Calculated properties

[hybrid DFT (HSE06)] TiNbCN (I41md), (110) surface, 7.7 Å film: density of states N(E) averaged over approximately EF ± 0.2 eV = 0.237 states/eV per atom
[HISS] beta-ZrSi (Cmcm): density of states N(E) averaged over approximately EF ± 0.2 eV = 0.209 states/eV per atom, avg. Fermi velocity vF = 5.809 10⁵ m/s
[HISS] indium bismuth telluride In₃BiTe₄ (I4/mmm): density of states N(E) averaged over approximately EF ± 0.2 eV = 0.442 states/eV per atom
[DFT (r2SCAN)] lanthanum gold germanide LaAu₃Ge (Cm), (010) surface plane, 9.7-Å-thick slab: density of states N(E) averaged over approximately EF ± 0.2 eV = 0.365 states/eV per atom
[BLYP] hexagonal close-packed Al (101̄1), 19.6-Å-thick slab: density of states N(E) averaged over approximately EF ± 0.2 eV = 0.397 states/eV per atom
[DFT-PBEsol] Ta-W-Mo compound Ta₂WMo (P4/mmm), (110) surface plane, 9.1-Å-thick slab: density of states N(E) averaged over approximately EF ± 0.2 eV = 0.850 states/eV per atom
[HSEsol] CaPd4Ga2Al (R-3m), (10-10) surface, 5.0 Å film (remark: doubtful): density of states N(E) averaged over approximately EF ± 0.2 eV = 0.284 states/eV per atom
[HSEsol] Cu-Al compound Cu₁₁Al (P6̄2m), (101̄0) surface plane, 3.8-Å-thick slab: density of states N(E) averaged over approximately EF ± 0.2 eV = 0.259 states/eV per atom
[r2SCAN+D3(BJ)+SOC] zirconium niobium nitride Zr₄NbN₄ (I4/m), (100) surface plane, 10.6-Å-thick slab: density of states N(E) averaged over approximately EF ± 0.2 eV = 0.395 states/eV per atom
[DFT-PBEsol] platinum palladium silicide PtPdSi₂ (P2₁/m), (010) surface plane, 3.6-Å-thick slab: density of states N(E) averaged over approximately EF ± 0.2 eV = 0.635 states/eV per atom
[DFT (LDA)] vanadium tin sulfide VSnS₄ (Imma), (110) surface plane, 9.8-Å-thick slab: density of states N(E) averaged over approximately EF ± 0.2 eV = 0.371 states/eV per atom, maximum site-projected spin moment = 1.118 μB
[DFT (r2SCAN)] Mn-Fe-Ga compound MnFe₂Ga (Immm), (100) surface plane, 8.8-Å-thick slab: density of states N(E) averaged over approximately EF ± 0.2 eV = 0.684 states/eV per atom, spin polarization near EF = -43.21 %, maximum site-projected spin moment = 4.160 μB